Calculated properties

## Nb in Im-3m, Ir_Nb at the unstable stacking fault along the 1/2[1-11] slip path on (110)
PBEsol on r2SCAN geometries results
remark: not checked against measurements
segregation energy at the site closest to the fault plane (negative = bound): 0.355 eV
minimum segregation energy among sites near the fault, negative if attractive: 0.031 eV

## gas-phase reaction W(NMe2)6 + NH3 → W(NH2)(NMe2)5 + HNMe2
r2SCAN-D4//PBE0-D3(BJ) results
remark: not checked against measurements
reaction enthalpy at 298 K: 16.0 kJ/mol

## amorphous Al2O3 with 7.2 OH per nm², WCl5 adsorbed on a full inhibitor layer of bis(dimethylamino)dimethylsilane (bound by SiMe2(NMe2)2 + H* → SiC4H12N* + C2H7N; 1.8 per nm²), less one molecule per cell,, 1.11 nm² cell
transition-state theory on HSE06-D3(BJ)//r2SCAN+rVV10 results
remark: not checked against measurements; one patch of a glass that a learned potential made; the slab has a lower form; with estimated vibrations
Arrhenius activation energy Ea,des for desorption of the intact molecule, T = 400 °C: 1.94 eV
decadic logarithm of the molecular desorption rate constant in s⁻¹ at 250 °C: -0.6
decadic logarithm of the molecular desorption rate constant in s⁻¹ at 400 °C: 3.6
decadic logarithm of the molecular desorption rate constant in s⁻¹ at 550 °C: 6.2

## W (110), bare, reaction SiMe3Cl → SiC3H9* + Cl* (SiMe3Cl = chlorotrimethylsilane), A = 1.13 nm² per cell
r2SCAN+rVV10 results
remark: this method missed its lab check on barriers
activation barrier relative to the adsorbed state: 0.48 eV
energy of the transition state with respect to the separated reactants: -0.32 eV